Calculated properties

Calculations on an O atom (bonded to 2 In and 1 Ga; 3.20 Å from the defect) at interstitial H (charge +1; as a hydroxyl; nearest metals Ga at 2.4 Å, Ga at 2.6 Å, In at 2.7 Å, In at 2.8 Å and Ga at 2.9 Å) in melt-quenched amorphous InGaZnO$_4$ (quench rate 270 K/ps) with LAK on r²SCAN geometries (remark: such values missed their lab check; a learned potential made the glass; the sign means little, as η is near 1) yield a nuclear quadrupole coupling constant C_Q of ¹⁷O of -4.15 MHz.
Calculations on an O atom (bonded to 3 In and 1 Ga; 3.24 Å from the defect) at an O vacancy holding two H (charge 0; as two H on metals; the missing O was bonded to 1 Ga and 3 Zn; nearest metals Zn at 1.7 Å, Zn at 1.9 Å, Zn at 1.9 Å, Ga at 2.4 Å and In at 3.5 Å) in amorphous In-Ga-Zn oxide (In:Ga:Zn = 1:2:1) with LAK on r²SCAN geometries (remark: such values missed their lab check; a learned potential made the glass; includes a lasting rearrangement of the glass) yield a nuclear quadrupole coupling constant C_Q of ¹⁷O of -3.00 MHz.
Calculations on vacancy-assisted Mg migration in tantalum disilicide [P6$_2$22] (substitutional on the Si site, paired with V_Si) with r2SCAN meta-GGA yield a Bader atomic charge of magnesium in the transition-state configuration of 1.56 e, a transition-state magnesium magnetic moment of 0.0 μB, a saddle-point relaxation volume of 7.2 Å³, a closest Mg-Si contact in the saddle-point configuration of 2.56 angstrom and a closest Mg-Ta contact in the saddle-point configuration of 2.67 angstrom.
Calculations on an inhibitor layer of FC6H4NH2 (bound by FC6H4NH2 + OH* → C6H5NF* + H2O) on amorphous Al2O3 with 7.2 OH per nm² (1.11 nm² cell) with rev-vdW-DF2//r²SCAN+rVV10 (remark: r2SCAN+rVV10 missed its lab check on layers' densities and losses; one patch of a glass that a learned potential made; the full layer is unfavourable at 200 °C and 100 Pa; the slab has a lower form) yield a θ$_{sat}$, until sites run out or further molecules gain over 0.5 eV less than the first of 3.6 molecules per nm².
With LAK on r²SCAN geometries, we obtain for a Ga atom (bonded to 4 O at 1.84 to 1.91 Å) in amorphous mixed oxide of indium, gallium and zinc in the atomic proportions 1:3:2 (melt-quench model no. 3, without defects) (remark: such values missed their lab check; a learned potential made the glass) a C_Q (e²qQ/h) of ⁷¹Ga of 8.4 MHz.
With PW6B95-D3(BJ)//ωB97X-D3(BJ), we obtain for an intermediate of the gas-phase ligand exchange WF6 + Al(N(CH3)2)3 → W(N(CH3)2)F5 + Al(N(CH3)2)2F (singlet, with both the old and the new bonds) (remark: not checked against measurements) a H(298 K) − ΣH(free reactants, 298 K) of -123.2 kJ/mol.
With PBEsol (partly with r²SCAN force constants) + T-matrix and Boltzmann transport, we obtain for the point defect Ga$_{\mathrm{B}}$ in zinc-blende boron phosphide (neutral charge state, defect density 1×10²⁰ cm⁻³) (remark: the same calculation in r2SCAN missed its lab check) an avg. phonon-defect scattering rate (ΔIFC only, f = 1.5 THz) of 0.022 ns⁻¹, an avg. phonon-defect scattering rate (ΔIFC only, f = 2 THz) of 0.069 ns⁻¹, an avg. phonon-defect scattering rate (ΔIFC only, f = 3 THz) of 0.38 ns⁻¹, an avg. phonon-defect scattering rate (ΔIFC only, f = 4 THz) of 1.5 ns⁻¹, an avg. phonon-defect scattering rate (ΔIFC only, f = 6 THz) of 29 ns⁻¹ and an avg. phonon-defect scattering rate (ΔIFC only, f = 8 THz) of 94 ns⁻¹.
Calculations on the point defect Sn$_{\mathrm{Hf}}$ in monoclinic hafnia (q = -2) with r2SCAN meta-GGA (remark: such values missed their lab check) yield an initial-state O 1s core-level binding energy shift relative to the pristine crystal for an atom 3.6 Å from the defect center of -0.29 eV, an initial-state O 1s core-level binding energy shift relative to the pristine crystal for an atom 4.4 Å from the defect center of -0.58 eV and an initial-state O 1s core-level binding energy shift relative to the pristine crystal for an atom 4.5 Å from the defect center of -0.55 eV.
With harmonic transition-state theory on RPBE//rev-vdW-DF2, we obtain for the reaction of Al(N(CH3)2)3* with RuF5* to form Al(N(CH3)2)3F* and RuF4* on Al-terminated RuAl(100) (remark: the saddle has no imaginary mode on a rigid slab; further bonds break past the saddle) a log10 of the forward rate coefficient in s⁻¹ per surface site at 200 °C, for unit coverages of the reactants of 7.9, a log10 of the forward rate coefficient in s⁻¹ per surface site at 300 °C, for unit coverages of the reactants of 8.7, a log10 of the forward rate coefficient in s⁻¹ per surface site at 400 °C, for unit coverages of the reactants of 9.3 and a log₁₀(k_−1/s⁻¹), reverse step, per site with θ = 1 for each reacting adsorbate, T = 300 °C of -5.3.
With r²SCAN-D4/SMD//B3LYP-D4, we obtain for the aqueous cleavage of the Si-Si bond of SiH2(OH)-SiH2CH3 (a cluster model of carbon-doped silicon) by F⁻ (with 3 extra explicit water molecules and 1 M etchant, via an associative route other than the lowest route identified) (remark: this method missed its lab check; rough, as a constrained structure stands in for a saddle) a Gibbs energy of activation at 25 °C taken as the largest increase from the reactants or any preceding minimum of 92.7 kJ/mol.
Calculations on the gas-phase dissociative electron attachment e⁻ + GaMe2(OMe) → GaMe2⁻ + OCH3 with PBE0-D3(BJ)//ωB97X-D3(BJ) (remark: not checked against measurements) yield a reaction threshold energy from thermochemistry at 0 K of 2.97 eV.
With rev-vdW-DF2, we obtain for an adlayer of atomic Cl on Si-terminated hexagonal MoSi2(10-11) (1.07 nm² cell) (remark: not checked against measurements; the surface itself rearranges; may be far too high, as forms that rebuild the surface were set aside) an E$_f$ per adsorbate at 11.2 nm⁻² (average, referenced to Cl$_2$(g)) of -1.64 eV, an E$_f$ per adsorbate at 12.2 nm⁻² (average, referenced to Cl$_2$(g)) of -1.57 eV and an E$_f$ per adsorbate at 14.1 nm⁻² (average, referenced to Cl$_2$(g)) of -1.35 eV.
With B2GP-PLYP-D3(BJ)//ωB97X-D3(BJ), we obtain for gaseous SnH2(NHMe2) (name: (dimethylamine)dihydridotin) (remark: not checked against measurements) an ionisation energy (vertical) of 7.58 eV, an IP_ad of 7.06 eV, an AEA to a weakly bound anionic complex of fragments of 0.33 eV and a VDE of the anionic complex of weakly interacting fragments of 1.37 eV.
With optB88-vdW//r²SCAN+rVV10, we obtain for an inhibitor layer of 1,2,4-triazole (bound by triazole + OH* → C2H2N3* + H2O) on amorphous SiO$_2$ film surface with an areal OH density of 4.1/nm² (cell footprint 1.45 nm²) (remark: r2SCAN+rVV10 missed its lab check on layers' densities and losses; one patch of a glass that a learned potential made; the full layer is unfavourable at 200 °C and 100 Pa; the slab has a lower form; this layer may not form) a θ$_{sat}$, until sites run out or further molecules gain over 0.7 eV less than the first of 3.4 molecules per nm².
With r²SCAN-D4//ωB97X-D3(BJ), we obtain for gaseous SnF3(NH2) (name: amidotrifluorotin) (remark: not checked against measurements) an ionisation energy (vertical) of 11.25 eV, an IP_ad of 10.28 eV, an electron affinity (vertical) of 0.74 eV, an EA (adiabatic) of 1.86 eV and a vertical electron detachment energy of the anion of 3.19 eV.
Calculations on PdBe$_{12}$ [I4/mmm] (relaxed using the r2SCAN functional) with PBEsol + Boltzmann transport with a constant mean free path (remark: the same calculation in r2SCAN missed its lab check) yield a 295 K Hall concentration (unsigned, from the mean Hall coefficient) of 1.92 ×10²² cm⁻³ and a Hall mobility per nanometre of carrier mean free path (T = 295 K) of 1.57 cm²/(V s).
Calculations on anti-site disordering in lithium aluminide [Fd-3m] (S$_{LRO}$ = 0.75, versus 1 for the ordered crystal and 0 for random site occupancy, static ions, orientational average) with PBEsol + Kubo-Greenwood (remark: not checked against measurements) yield a residual resistivity ρ$_0$ of 92.3 μΩ-cm.
Calculations on the substitutional Cl-F pair (both on Cu sites) in copper [Fm-3m] (108-site supercell, pair separation 2.83 Å, lattice-site separation 3.57 Å, 4 common host neighbors) with PBEsol on rescaled r²SCAN geometries (remark: the same calculation in r2SCAN missed its lab check on indium's pairs in Cu and Ag) yield a binding energy of the complex (positive if association is favoured) of 0.336 eV.
With r²SCAN on HSE06 geometries, we obtain for the H$_{\mathrm{i}}$-Va$_{\mathrm{In}}$ complex in bixbyite indium(III) oxide (charge -1, spin 1/2, on the In site with 6 O at a mean 2.19 Å, about C1 symmetry, nucleus: In with 6 O at 2.06 to 2.29 Å, 2.29 Å from the atom with the most spin) (remark: this charge is never the stable one; the isotropic part lacks core polarization) an A$_{iso}$(¹¹⁵In) of -58.8 MHz and an anisotropic ¹¹⁵In hyperfine interaction constant b (A∥ = a + 2b) of -2.20 MHz.
Calculations on the aq. reaction producing SiF(OOH)(OSiH$_3$)$_2$ + SiH$_3$(OH) from SiF(OSiH$_3$)$_3$ + H$_2$O$_2$ (solutes in molecular (undissociated) form, 1 M in pure water, implicit solvation only) with LC-ωPBE-D3(BJ)/SMD//B3LYP-D4 (remark: checked against only a few measurements) yield a G(products) − G(reactants) at 25 °C of 40.5 kJ/mol.
With r2SCAN meta-GGA, we obtain for antimony interstitial in hydrogenated silicon nitride glass (SiN:H), 20 at.% hydrogen (in the -1 charge state, mean over the most stable site of each cell) (remark: this method missed its lab check; the glass is a bond-switching model; the guest binds to a flaw of the glass in some cells) a distance between Sb and the closest atom of 1.90 angstrom.
With r²SCAN+rVV10, we obtain for polar orthorhombic (Pca21) HfO2 with La on 6.25% of the cation sites and compensating vacancies on 1.56% of the O sites ((001) film at +2% biaxial strain, one quasi-random Hf30La2O63 cell, single domain, axis 1 the long one and 3 along the polarization as counted from fluorite) (remark: not checked against measurements) a stiffness matrix element C11 of 228 GPa, a stiffness matrix element C22 of 348 GPa, a stiffness matrix element C33 of 341 GPa, a stiffness matrix element C23 of 105 GPa, a stiffness matrix element C13 of 65 GPa and a stiffness matrix element C12 of 70 GPa.
Calculations on electron-induced heterolytic cleavage of gas-phase Si(SiH$_3$) into the Si cation and the SiH$_3$ anion with ωB97M-V//ωB97X-D3(BJ) (remark: not checked against measurements) yield a reaction threshold energy from thermochemistry at 0 K of 8.98 eV.
Calculations on gaseous RuH(CO)4⁻ (singlet, anion of: tetracarbonylhydridoruthenium) with ωB97X-D3(BJ) yield a r(Ru-H) of 1.654 angstrom, a length of the shortest bond between central Ru and ligand C of 1.907 angstrom, a longest Ru(center)–C(ligand) distance of 1.918 angstrom, a smallest ∠(C–Ru–C) of 97 deg, a largest carbon–ruthenium–carbon bond angle of 119 deg and a smallest C–Ru–H bond angle of 83 deg.
Calculations on HfNi3 [R-3m] (r2SCAN structure) with r²SCAN + Boltzmann transport with a constant mean free path (remark: not checked against measurements) yield a transverse orbital magnetoresistance ratio averaged over three axes for field times mean free path of 100 T nm of 1.1 %, a transverse orbital magnetoresistance ratio averaged over three axes for field times mean free path of 1000 T nm of 40 %, a longitudinal orbital MR ratio [ρ(B) − ρ(0)]/ρ(0) at Bℓ = 100 T nm, three-axis mean of 0.49 % and a longitudinal orbital MR ratio [ρ(B) − ρ(0)]/ρ(0) at Bℓ = 1000 T nm, three-axis mean of 12 %.
With r²SCAN+rVV10//rev-vdW-DF2, we obtain for the dissociation of adsorbed Ta(HCl)(NH)Cl$_4$ to adsorbed Ta(NH)Cl$_4$ and HCl on N-terminated ε-TaN(10-11) (remark: the same calculation in rev-vdW-DF2 missed its lab check; a lower path, on which other bonds change too, may exist; a reactant or product has no intact minimum; further bonds break past the saddle) a forward activation barrier from the adsorbed reactant of 0.62 eV.
With rev-vdW-DF2//r²SCAN+rVV10, we obtain for the reaction SiH4(g) + Cl* → H* + SiH3Cl(g) (exchange with a surface group; the two bonds swap partners) at a surface Si atom on chlorine-passivated silicon (001) surface with 2×1 periodicity (cell cross-section 2.36 nm² parallel to the surface) (remark: not checked against measurements; includes a rearrangement after desorption) an overall reaction barrier, maximum energy rise from any state to a subsequent state, including product desorption of 1.49 eV.
Calculations on La$_{11}$Ni$_4$In$_9$ [Cmmm] (at the r2SCAN equilibrium geometry, lattice constants ordered c < a < b) with r²SCAN with spin–orbit coupling + Boltzmann transport with a constant relaxation time (remark: the same calculation in r2SCAN missed its lab check on Hall coefficients for a constant mean free path; the mean Hall coefficient's sign depends on the scattering that is assumed; may not be converged; so anisotropic that a polycrystal's value can lie far from the mean) yield a low-field ordinary Hall constant at 295 K for a field applied along the a direction (positive if hole-like) of -7.64 ×10⁻¹⁰ m³/C, a low-field ordinary Hall constant at 295 K for a field applied along the b direction (positive if hole-like) of -6.75 ×10⁻¹⁰ m³/C, a weak-field ordinary Hall constant at 295 K for a c-axis field (positive if hole-like) of -16.2 ×10⁻¹⁰ m³/C and an ordinary Hall effect (OHE) coefficient averaged over orientations at 295 K (weak field, negative for electrons) of -10.2 ×10⁻¹⁰ m³/C.
With DFT (PBEsol), we obtain for diffusion of the Ir vacancy along the coincidence interface of IrAl(110) with Ta-terminated WC-type TaN(0001) (9:16 surface unit cells, twist angle 5.9°, in-plane strain in TaN of -0.4% and -4.2%) (remark: the same calculation in r2SCAN missed its lab check; an idealized interface) a segregation energy relative to the same defect in bulk IrAl (negative = favourable) of 0.82 eV.
Calculations on gaseous Ta(NtBu)(NH2)3 (name: triamido(tert-butylimido)tantalum) with ωB97M-V without VV10//ωB97X-D3(BJ) yield a μ of 1.46 D.
Calculations on the reaction MoO2Cl* + H2 → MoHO2* + HCl on amorphous WO3 with 4.1 OH per nm² (a model of tungsten's native oxide), carrying the product of O-H* + MoO2Cl2 → O-MoO2Cl* + HCl (1.46 nm² cell) with r²SCAN+rVV10 (remark: one patch of a glass that a learned potential made; the precursor's own reaction is doubtful) yield a d$_{TS}$(H–Cl) of the bond formed in the reaction of 1.52 angstrom, a d$_{TS}$(Mo–H) of the bond formed in the reaction of 1.84 angstrom, a H-H distance at the transition state, for a bond that the reaction breaks of 1.05 angstrom, a d$_{TS}$(Mo–Cl) of the bond cleaved in the reaction of 2.76 angstrom, a lower bound for the imaginary normal-mode frequency of the first-order saddle point of 394 cm-1 and a ZPE(TS) − ZPE(separated reactants) of 0.08 eV.
With rev-vdW-DF2//r²SCAN+rVV10, we obtain for the reaction Hf* + 4 F* + 3 SiBr4(g) → Hf vacancy + HfFBr3(g) + 3 SiFBr3(g) at a top Hf atom (originally bonded to 6 F) on HfF$_4$ (100) (simulation cell with a 1.52 nm² cross-section parallel to the surface) (remark: r2SCAN+rVV10 missed its lab check on which materials etch) an overall reaction energy, normalised to the number of atoms removed of 1.91 eV.